First-principles data

Q: What does r²SCAN give for the 11 O atoms (those within 4 Å of the defect) at an O vacancy (charge 0; the missing O was bonded to 2 In and 1 Ga; nearest metals Ga at 1.1 Å, In at 2.0 Å, In at 3.0 Å, Zn at 3.2 Å and In at 3.6 Å) in a-InGaZnO<sub>4</sub> model prepared by cooling at 270 K/ps (remark: not checked against measurements; a learned potential made the glass; includes a lasting rearrangement of the glass)?
A: The initial-state ⟨E<sub>B</sub>(defect) − E<sub>B</sub>(no defect)⟩ for the O 1s level of the same atoms is -0.35 eV.